Simulation summary

compound	system	functional	ground-state q_Bader(Zr) [e]	shift in the QTAIM atomic charge of Zr from its value in the defect-free crystal [e]
monoclinic zirconia	complex of an O monovacancy and Ge incorporated on the Zr sublattice, charge 0, on the O site with 3 Zr at 2.05 to 2.16 Å, atom: Zr with 6 O at 2.02 to 2.17 Å, 2.2 Å from the defect	r2SCAN	2.63	-0.04